Within PBE, the (110) face of ZrCrRu2 (space group P4/mmm, #123) (8.9 Å film) is found to have an E_vac − EF of 4.2 eV.

Within r²SCAN, the (100) face of Ni2InBi (space group Pmn2_1, #31) (6.1 Å film) is found to have an E_vac − EF of 4.4 eV.